Au2In2SnBi (space group R3m, #160), neutral In_{Au} defect (next to 1 Bi, 6 In and 1 Sn), 24-atom cell by TASK → D(E) averaged from about 0.4 eV below to about 0.4 eV above E_F 0.368 states/eV per atom
ZrTiSe3Te (space group P3m1, #156), Hf_{Ti} defect, 1 in 4 by r²SCAN (remark: doubtful) → D(E) averaged from about 0.4 eV below to about 0.4 eV above E_F 0.233 states/eV per atom
BaAuAl6 (space group P4/mmm, #123), neutral V_{Al} defect (9-fold site), 32-atom cell by WC → D(E) averaged from about 0.4 eV below to about 0.4 eV above E_F 0.296 states/eV per atom
Sr2AgGeSi2 (space group Fmmm, #69), Ga_{Si} defect, 1 in 8 by HISS → D(E) averaged from about 0.4 eV below to about 0.4 eV above E_F 0.173 states/eV per atom
HfTa2WSi2 (space group Fmm2), Al substituting for Si, 1 in 12 by HSE06 → D(E) averaged from about 0.4 eV below to about 0.4 eV above E_F 0.443 states/eV per atom
CaNiRuGe2 (space group I-4m2, #119) by r2SCAN+rVV10 → D(E) averaged from about 0.4 eV below to about 0.4 eV above E_F 0.392 states/eV per atom
Y2Rh3Si (space group P63/mmc, #194), neutral Rh_{Y} defect, 36-atom cell by HSE06 → D(E) averaged from about 0.4 eV below to about 0.4 eV above E_F 0.438 states/eV per atom
Mn3Si (space group Fm-3m) by v2-sregTM → D(E) averaged from about 0.4 eV below to about 0.4 eV above E_F 0.720 states/eV per atom, near-E_F spin polarization -26.38 %, maximum local spin moment 1.468 μB; vs lab value: ordered moment = 0.19 μB (DO3, for Mn, A,C site)